transition-state theory on rev-vdW-DF2//r2SCAN+rVV10 gives the reaction BuSH → SBu* + H* (by S-H scission; BuSH = butanethiol) on Co(0001), with a full layer of H in fcc hollows (0.84 nm² cell, gas at 10 Pa) (remark: this method missed its lab check on sticking probabilities; assumes that the H is carried off) a log10(net TOF / s⁻¹) at 150 °C, without competing reactions of -5.2, a log10(net TOF / s⁻¹) at 250 °C, without competing reactions of -4.4, a log10(net TOF / s⁻¹) at 350 °C, without competing reactions of -3.9 and a log10(net TOF / s⁻¹) at 450 °C, without competing reactions of -3.4.
rev-vdW-DF2 gives an ordered monolayer of the thiol C6H6S (R-SH → RS* + ½ H2, R = phenyl) on uncoated TiN(100) substrate (Γ = 3.2 molecules nm⁻², 2/cell) a mean count of surface attachment bonds of 2 per molecule, an average S–Ti bond length (molecule–surface) of 2.59 Å and a bond distance between the adsorbate C and the surface Ti of 2.69 Å.
HSE06 on r2SCAN geometries predicts that a Ga atom (bonded to 5 O at 1.89 to 1.95 Å) in amorphous Ga2O3 (defect-free, quenched sample 1) (remark: such values missed their lab check; a learned potential made the glass) has a NQCC C_Q for Ga-71 of 12.6 MHz.
ωB97M-V//ωB97X-D3(BJ) predicts that the gas-phase dissociation SnHI3⁺ → SnI3 + H⁺ (remark: not checked against measurements) has a ΔE_diss(0 K) of 6.98 eV.
r2SCAN+rVV10 gives one CH4 molecule in a-Si:H with 10 at.% H (H12Si108 model) (most stable site in a single supercell, center 2.09 Å from the nearest unperturbed host atom, shortest guest–host distance d(H–H) = 2.06 Å, static) (remark: a learned potential made the glass) a net AIM charge on the molecule of -0.05 e, a greatest distance between bonded atoms of the molecule of 1.092 Å, a maximum displacement magnitude among the glass matrix atoms of 0.32 Å and a distortion energy of the glass matrix of 0.12 eV.
scalar-relativistic r2SCAN gives a pair of neutral Nb and Cs atoms in vacuum (lowest-energy electronic solution found) an E_HOMO at R = 1.4 Å of -4.28 eV, an E_HOMO at R = 1.5 Å of -4.13 eV, an E_HOMO at R = 1.6 Å of -3.85 eV, an E_HOMO at R = 1.8 Å of -3.32 eV, an E_HOMO at R = 2 Å of -2.93 eV and an E_HOMO at R = 2.2 Å of -2.53 eV.
optB88-vdW//rev-vdW-DF2 gives SiF4* ⟶ SiF3* + F* at the Si-terminated (011) facet of PtSi (lattice constants b < a < c) (remark: the same calculation in rev-vdW-DF2 missed its lab check) an energy barrier for the surface reaction from the adsorbed initial state of 0.84 eV and an apparent activation energy relative to the gas-phase reactant of 0.54 eV.
r2SCAN+rVV10//rev-vdW-DF2 gives the bond scission of adsorbed CH3C(CH)OH that gives CH2C(CH)OH* and H* on rhodium (111) (remark: not checked against measurements; the slab's lower magnetic state isn't used) an energy of reaction with all species adsorbed separately of -0.18 eV.
DFT-r2SCAN predicts that an O vacancy in a stack of amorphous SiO2 between W(110) electrodes with 1.8 more O per nm² (1.7 Å from the electrode's outer plane at interface 1, at a site bonded to 1 Si + 2 W, 8.8×10¹³ per cm²) (remark: one site in one model) has a defect-induced gain in Bader electrons of the electrode of 0.38 and a shortest W-W distance across the vacancy of 2.65 Å.
r2SCAN ΔSCF on r2SCAN+rVV10 geometries gives a Cl atom (bonded to Si of the surface) of reacted Cl2 (split into CH3Cl (with CH3 from the slab, with no bond to the surface) and Cl (on Si)) on trimethylsilylated α-cristobalite SiO2(101) (2.4 OSiMe3/nm², 2.4 OH/nm²) (surface concentration Γ = 0.61 nm⁻²) (remark: its lab check passed, but had no case like this; one of several forms of this termination; other products may be lower) a Cl 2p3/2 core ionization energy (relative to the vacuum level of the surface with no adsorbate, calibrated using one experimental peak) of 204.41 eV.
harmonic transition-state theory on rev-vdW-DF2 gives the reaction Ti(CH3)Cl3* + Si* → Ti(CH3)Cl2* + SiCl* on Si-terminated C54-TiSi2(111) (remark: this method missed its lab check on barriers; a pose that displaces a surface atom is lower; the barrier may be too low, as DFT didn't follow the whole path) a common logarithm of the rate constant of the back reaction in s⁻¹ per site, at 300 °C and unit coverages of 9.2.
harmonic transition-state theory on RPBE//rev-vdW-DF2 gives the step in which adsorbed CH2CH(CH2)O and adsorbed O react to give adsorbed CH2CH(CH)O and adsorbed OH on Ir(111) a log10 of the forward reaction rate per site in s⁻¹ at unit coverages and 200 °C of 0.1, a log10 of the forward reaction rate per site in s⁻¹ at unit coverages and 300 °C of 2.4, a log10 of the forward reaction rate per site in s⁻¹ at unit coverages and 400 °C of 4.0 and a common logarithm of the rate constant of the back reaction in s⁻¹ per site, at 300 °C and unit coverages of 7.8.
DFT-r2SCAN predicts that tin substituting for gallium near the interface of amorphous Al2O3 on amorphous InGaZnO4 (6.9 Å deep in a-InGaZnO4, measured from interface 1) (remark: one site in one model; shallow levels aren't counted) has a stable charge state q for any EF in the a-InGaZnO4 gap of 1 e.
scalar-relativistic Hartree-Fock gives a pair of neutral Ti and Ag atoms in vacuum (lowest-energy state found, zero impact parameter, as a function of c.m. collision energy) (remark: not checked against measurements) a distance of closest approach r0 at E = 1000 eV of 0.600 Å and a distance of closest approach r0 at E = 3000 eV of 0.413 Å.
HSE06 + transition-state theory with r2SCAN prefactors predicts that H_i in low-density a-InGaZnO4 (ρ = 5.53 g/cm³) (sample-averaged value) (remark: a learned potential made the glass; the activation energy is too high, to judge by measurements) has a log₁₀ Dq (cm² s⁻¹), q = +1, at 100 °C of -19.0, a log₁₀ Dq (cm² s⁻¹), q = +1, at 200 °C of -15.3, a log₁₀ Dq (cm² s⁻¹), q = +1, at 300 °C of -13.0 and a log₁₀ Dq (cm² s⁻¹), q = +1, at 400 °C of -11.3.
r2SCAN + T-matrix and Boltzmann transport predicts that the Zn_i defect in 2H-AlN (neutral, defect concentration 1 × 10²⁰ cm⁻³) (remark: this method missed its lab check) has a ⟨τph-def⁻¹⟩ at 2 THz (IFC perturbation only) of 0.38 ns⁻¹, a ⟨τph-def⁻¹⟩ at 3 THz (IFC perturbation only) of 2.5 ns⁻¹, a ⟨τph-def⁻¹⟩ at 4 THz (IFC perturbation only) of 40 ns⁻¹, a ⟨τph-def⁻¹⟩ at 6 THz (IFC perturbation only) of 130 ns⁻¹, a ⟨τph-def⁻¹⟩ at 8 THz (IFC perturbation only) of 160 ns⁻¹ and a ⟨τph-def⁻¹⟩ at 12 THz (IFC perturbation only) of 180 ns⁻¹.